rev-vdW-DF2 gives CH3O on (111)-oriented rhodium with a preadsorbed MeCp density of 1.9 × 10¹⁴ cm⁻² (lateral cell area: 1.57 nm²) a net charge of the adsorbed species by Bader analysis of -0.46 e, an adsorption-induced work function change of -0.14 eV and an ω_max of the adsorbate (harmonic) of 2968 cm^-1.
r2SCAN meta-GGA gives a freestanding 1.19-nm-thick (110)-oriented thin film of ZrSi2 (space group Cmcm) (20-layer slab, Si-terminated on both sides, outermost Si–Si interlayer spacing 0.37 Å before relaxation, transport along [001] at 300 K, projected onto atomic spheres) a fraction of the ballistic conductance carried by layer 7 from the top (Si) of 1.6 %, a fraction of the ballistic conductance carried by layer 8 from the top (Si) of 1.1 %, a fraction of the ballistic conductance carried by layer 9 from the top (Si) of 2.5 % and a fraction of the ballistic conductance carried by layer 10 from the top (Zr) of 6.6 %.